Calculated properties

NaCaLaF6 (P3) | WC | ΔE_f: -3.76 eV atom⁻¹
Sc₂S₂Te (Immm) | DFT (LDA) | hole effective mass (harmonic mean over directions): 0.261 m_0
Al₅ScN₆ (P3m1) | DFT-PBEsol | C33: 310.1 GPa | C44: 66.29 GPa | ν (Hill average): 0.298 | longitudinal wave speed c_L in a polycrystal: 9.583 km/s | polycrystalline shear wave velocity: 5.136 km/s | Debye characteristic temperature from elastic data: 766.9 K
PbAl₄Co₅ (P4/mmm) | hybrid DFT (HSE06) | calculated band gap E_g: 0.00 eV